First-principles data

formula, space group, theory, volume-specific absorption cross-section σ_abs/V of a small sphere in H₂O (400–700 nm) [μm²/μm³], volume-specific absorption cross-section σ_abs/V of a small sphere in H₂O (700–1350 nm) [μm²/μm³]
Nb2Ni2Ru, P4/mbm, r²SCAN, 7.3, 3.7
Pd2Au3In, "Fddd, #70", r²SCAN, 26, 4.6
Ru2HfSi, "P4/mmm, #123", r²SCAN, 7.8, 3.5
Mg8PtSn2, "Immm, #71", r²SCAN, 8.8, 3.5
Sm2Pt6P3, "I4_1/amd, #141", r²SCAN, 16, 6.8
Y3HfAl8, R3m, r²SCAN, 12, 3.4
In7Ga4, "P-6m2, #187", r²SCAN, 5.1, 1.2
Ca4MgAu, "C2/c, #15", r²SCAN, 62, 4.2
orthorhombic PrNiO3, -, r2SCAN+U, 17, 17
Cu2Al3, "P-3m1, #164", r²SCAN, 9.3, 4.6
SrLa2Pt, "R-3m, #166", r²SCAN, 43, 6.6
Sr2ZrRh4Sb3, P-4m2, r²SCAN, 16, 7.4